Calculated properties

monoclinic CdAgCsS2 (P2/c) | DFT (r2SCAN) | conduction-band effective mass 0.37 m0
Au2GeSe3 (Cmc21), +1.5% biaxial strain in the (100) plane | r2SCAN+D3(BJ) | conduction-band effective mass 0.35 m0
tetragonal K3SiF7 (P4/mbm) | DFT (r2SCAN) | conduction-band effective mass 0.54 m0
trigonal ZnS (zinc sulfide) (P3m1), -2% (10-10) biaxial strain | DFT (r2SCAN) | conduction-band effective mass 0.20 m0 [experiment: unstrained ZnS (phase not stated): electron mass 0.28 m_e (300 K)]